Computed values

Crystal & Symmetry & System & Theory & Remark & Maximum zone-center phonon frequency (no LO-TO splitting) [cm-1] \\
\hline
Al4C2SSe & I-4 & - & DFT-PBEsol & without LO-TO splitting & 755 \\
In$_3$PAs$_2$ & Cmc2$_1$ & - & DFT-PBEsol & without LO-TO splitting & 315 \\
Mg$_2$CdSc$_6$Hg$_3$ & Cmmm & keeping the Mg$_2$CdSc$_6$Zn$_3$ lattice & PET-OMat-S (machine-learned potential) & without LO-TO splitting & 288 \\
caesium hexachloroantimonate & R$\bar{3}$ & - & PET-OMat-S (machine-learned potential) & without LO-TO splitting & 308 \\
CsKAgSb & P2$_1$/m & - & DFT-PBEsol & without LO-TO splitting & 195 \\
A15 elemental iron & - & +1.2% (001) biaxial strain & MACE-MPA-0 (machine-learned potential) & without LO-TO splitting & 267 \\
Rh$_5$Sn & Cmmm & - & DFT-PBEsol & without LO-TO splitting & 231 \\
Pt$_2$AgZn & Pmm2 & - & DFT-PBEsol & without LO-TO splitting & 192 \\